DFT (r2SCAN) run on Al1 La1 Mn3 N4 in C2/m, No. 12 finished: net magnetic moment μ = 0.00 μ_B/atom
r2SCAN+U run on Mg2 O8 V3 in P6_3mc, No. 186 finished: spin-spiral energy gain over the lowest collinear state = 0.0 meV per magnetic atom, angular deviation δθ from collinearity for the nearest twisted spin pair in the magnetic spiral = 0.00 degrees, twist rate of the spin spiral = 0 ° per nm